Computed values

At the DFT (r2SCAN) level, La7GdO12 (space group I212121) (at 300 K) shows a frequency below which heat is carried (50%) of 43 cm-1 and a frequency below which heat is carried (90%) of 98 cm-1.

At the HSE06 with spin–orbit coupling level, electrons in orthorhombic Ba$_2$ScGaO$_5$ (space group #74) shows a Seebeck coefficient at 900 K (doping 1e+18 per cm³) of -573 μV/K, a Seebeck coefficient at 900 K (doping 1e+19 per cm³) of -376 μV/K, a Seebeck coefficient at 900 K (doping 1e+20 per cm³) of -189 μV/K and a Seebeck coefficient at 900 K (doping 1e+21 per cm³) of -56 μV/K.

According to r²SCAN+rVV10, orthorhombic BaZnMnSe$_3$ (space group #63) has a rms displacement along one axis at 298 K (Ba) of 0.118 Å, a rms displacement along one axis at 298 K (Zn) of 0.108 Å, a rms displacement along one axis at 298 K (Mn) of 0.126 Å and a rms displacement along one axis at 298 K (Se) of 0.105 Å.

At the DFT (r2SCAN) level, cubic Ca$_6$TiO$_8$ (space group #225) shows a mean longitudinal polar phonon of 72 meV.